vacant Si site near the interface of an amorphous SiO₂ overlayer on amorphous InGaZnO₄, 1.8 Å into the a-SiO₂ from interface 1 by DFT (r2SCAN) (remark: one site in one model; includes a wider rearrangement of the stack; the same calculation in HSE06 missed its lab check) → transition level above valence band of amorphous InGaZnO4 (+2/+1) 0.00 eV, transition level above valence band of amorphous InGaZnO4 (+1/0) 0.73 eV
oxygen-vacancy–nitrogen complex near the interface of an amorphous Al₂O₃ film on amorphous InGaZnO₄, 6.6 Å into the a-InGaZnO₄ from interface 2 by TASK (remark: one site in one model; a metastable level in HSE06; the defect moves or rebonds away from this site; includes a wider rearrangement of the stack; an unsure charge correction; the same calculation in HSE06 missed its lab check) → transition level above valence band of amorphous InGaZnO4 (+5/+4) 1.26 eV, transition level above valence band of amorphous InGaZnO4 (+4/+3) 1.43 eV